Calculated properties

- theta-Al2O3 (C2/m, no. 12), pair made of a N atom occupying an O lattice site and H at an interstitial site (N_O–H_i), charge +1, spin 1/2, on the O site with 3 Al at a mean 1.79 Å, about C1 symmetry, nucleus: Al with 5 O at 1.87 to 2.03 Å and 1 N at 1.91 Å, 1.91 Å from the atom with the most spin: r2SCAN on HSE06 geometries (remark: this charge is never the stable one) quadrupole coupling eQVzz/h of ²⁷Al -6.62 MHz, net spin on the atom (in its Voronoi cell) -0.004 electrons
- clean (10-10)-oriented AlN surface, Ta atom (in C8H24N4Ta; bonded to 4 N, and to N of the surface) of reacted Ta(NMe2)5 (split into C8H24N4Ta (on Al and N) and C2H6N (on Al)), coverage 0.59 per nm²: r2SCAN ΔSCF on r2SCAN+rVV10 geometries (remark: not checked against measurements; other products may be lower; less sure, as electrons probably drifted into a level that the hole pulls down; less sure for a transition metal in a compound) core-level Ta 4f7/2 binding-energy shift (relative to Ta bonded to 5 N in gaseous Ta(NMe2)5) 1.64 eV, final-state (screening) part of the Ta 4f7/2 shift (relative to Ta bonded to 5 N in gaseous Ta(NMe2)5) -1.11 eV
- polar orthorhombic (Pca21) Hf0.5Zr0.5O2 with Y on 12.5% of the cation sites and compensating vacancies on 3.12% of the O sites, (001) film at 0% biaxial strain, one quasi-random Hf14Zr14Y4O62 cell, uniform polarization reversal with oxygen crossing the cation planes, through Pbcm: r2SCAN+rVV10 mean travel of the anions relative to the cations 0.773 Å, effective charge of an anion over its travel -2.01 e
- Si3N4(0001) (β phase, OH: 6.0 nm⁻², NH: 6.0 nm⁻²), C atom (bonded to 2 H, C and Ga; one of 3 alike) of intact adsorbed GaEt3, coverage 0.67 per nm²: PBEsol ΔSCF on r2SCAN+rVV10 geometries (remark: not checked against measurements; the surface is metastable, as it has a lower form) core-level C 1s binding-energy shift (relative to C bonded to 2 H, C and Ga in gaseous GaEt3) -0.90 eV
- a shorted capacitor of polar (Pca21) Hf0.5Zr0.5O2 (111) between Ir(111) electrodes, 6 cation planes thick, ordered alloy, fcc Ir strained to fit the film, abrupt single-domain model, polarization counted from cubic fluorite, with 1 O removed for each outermost cation at its top interface, polarized away from the top interface, at the interface that the polarization points toward: r2SCAN+rVV10 (remark: not checked against measurements) distance from the film's outermost cations to the electrode's first plane 2.74 Å, buckling of the electrode's first plane 0.17 Å, Bader charge of the nearer half of the electrode -1.43 e/nm², mean Bader charge of the film's outermost O -1.24 e, greatest height of the film's O beyond its outermost cations 0.76 Å
- cubic Mo (Im-3m, no. 229), B-O interstitial pair, 108-site supercell: r²SCAN (remark: not checked against measurements; the interaction reaches far, so further shells and periodic images may matter; only an order of magnitude, with no vibrational entropy) log10 of the equilibrium pairing constant (the pairs' concentration over the product of the lone atoms', all per host atom, in dilute solution at 100 °C) 7.4, log10 of the equilibrium pairing constant (the pairs' concentration over the product of the lone atoms', all per host atom, in dilute solution at 400 °C) 4.4
- rutile-phase GeO2 (space group P42/mnm) with 6.25% of the Ge atoms replaced by Si (2.2×10²¹ cm⁻³), periodic array of neutral dopants, at the undoped r2SCAN lattice: r²SCAN (remark: not checked against measurements) mean linear lattice strain if the cell were freed -0.351 %, lattice strain along c if the cell were freed -0.439 %, lattice strain perpendicular to c if the cell were freed -0.307 %, linear lattice strain per dopant density -1.57 Å³, theoretical change in the band gap from the dopants' lattice strain alone 0.151 eV
- bare monoclinic ZrO2(-111), band of the Hf-Cl stretch of Cl bonded to Hf (one mode per cell) at the reacting site before the step HfCl3* → HfCl2* + Cl* (earlier: HfCl4 dissociates at its bond to Cl), 1.3 nm² cell: PBEsol (remark: not checked against measurements; rough, from few k-points) infrared intensity (per cell, summed over both in-plane directions) 150 km/mol
- bare CoSi2(111), ending in a Si-Co-Si trilayer, ordered monolayer of the carboxylic acid C5H10O2 (R-COOH → RCOO* + ½ H2, R = butyl): rev-vdW-DF2 (remark: this kind of calculation missed its lab check; at one density or more, includes a rearrangement of the surface) packing density with the lowest energy per molecule (out of 3.28, 4.1 and 5.47) 4.10 molecules/nm²
- C-type Y2O3, pair made of a Hf atom occupying an Y lattice site and a N atom occupying an O lattice site (Hf_Y–N_O), charge 0, C1 symmetry: PBEsol at r2SCAN's lattice bond length N-Hf (at the defect) 2.042 Å
- SiOCN (amorphous, 11 at% H, model formula Si40O40N18C10H14), reaction Si-O + H2S → Si-SH + H-O of one molecule with one Si-O bond, at one 1.63 Å bond picked for a low transition state, with the attacked Si bonded to 4 O, and the leaving O to 2 Si at an angle of 156° to the bond: PBE0-D3(BJ) on r2SCAN+rVV10 geometries (remark: the glass is a bond-switching model) theoretical gap of the cell at Γ (before the molecule comes) 6.46 eV, theoretical gap of the cell at Γ (with the molecule beside it, before it reacts) 6.30 eV, theoretical gap of the cell at Γ (at the transition state) 6.35 eV, theoretical gap of the cell at Γ (in the product) 6.29 eV
- transition state of the gas-phase ligand exchange Ru(EtCp)(dmpd) + AlCl3 → Ru(EtCp)Cl + Al(dmpd)Cl2, singlet path, step 1 of 2; dmpd: 2,4-dimethylpentadienyl: ωB97X-D3(BJ) Ru-C distance (bond that the reaction breaks) 2.17 Å, Ru-C Mayer bond order (bond that the reaction breaks) 2.21, Al-Cl distance (bond that the reaction breaks) 2.17 Å, Al-Cl Mayer bond order (bond that the reaction breaks) 0.89, Ru-Cl distance (bond that the reaction forms) 2.98 Å, Ru-Cl Mayer bond order (bond that the reaction forms) 0.22
- 4H-SiC (P63mc, no. 186), pair made of a Sc atom occupying a Si lattice site and a C interstitial (Sc_Si–C_i), on the quasi-cubic site of Si, net spin 0 μB at charge -1 and 1 μB at charge -2: r²SCAN (remark: such values missed their lab check) relaxation energy (charge -1, from the geometry of charge -2) 0.43 eV, Huang Rhys factor (charge -1, from the geometry of charge -2) 7.5, effective phonon energy (charge -1, along the -1/-2 configuration coordinate) 51 meV, relaxation energy (charge -2, from the geometry of charge -1) 0.40 eV, Huang Rhys factor (charge -2, from the geometry of charge -1) 7.3, effective phonon energy (charge -2, along the -1/-2 configuration coordinate) 47 meV
- Nb2N (P-31m), F trapped at a vacancy of Nb, F next to 3 Nb and 3 N, including the vacancy's formation, F taken from F2 gas, removed Nb referred to the pure element: r²SCAN (remark: not checked against measurements) solution energy (without zero-point energy) -0.30 eV, solution energy (with zero-point energy) -0.27 eV
- tetragonal Hf1 O4 Si1 (I41/amd, no. 141), pair made of a P atom occupying a Si lattice site and a vacancy on the Hf sublattice (P_Si–V_Hf), charge -3: r²SCAN (remark: such values missed their lab check) initial-state O 1s binding-energy shift from the perfect crystal (mean over 2 atoms 1.4 Å from the defect's centre) -0.86 eV, initial-state O 1s binding-energy shift from the perfect crystal (mean over 2 atoms 2.5 Å from the defect's centre) -2.21 eV, initial-state O 1s binding-energy shift from the perfect crystal (mean over 2 atoms 2.8 Å from the defect's centre, the lower in value of 2 sorts there) -2.09 eV, initial-state O 1s binding-energy shift from the perfect crystal (mean over 2 atoms 2.8 Å from the defect's centre, the higher in value of 2 sorts there) -0.09 eV, initial-state O 1s binding-energy shift from the perfect crystal (mean over 2 atoms 3.9 Å from the defect's centre) -1.95 eV, initial-state Si 2p binding-energy shift from the perfect crystal (one atom 4.5 Å from the defect's centre) -1.45 eV
- initially clean Si(111)-(2×2) adatom–rest-atom surface after adsorption of 11.7 I atoms per nm², reaction 1/2 I2(g) → I(surface), 1.53 nm² cell: rev-vdW-DF2//r2SCAN+rVV10 (remark: r2SCAN+rVV10 missed its lab check on metals; a rebuilt layer, which a real surface needn't reach) mean reaction energy (from zero up to this coverage) -1.08 eV, mean reaction energy (from 10.4 per nm² up to this coverage) -0.20 eV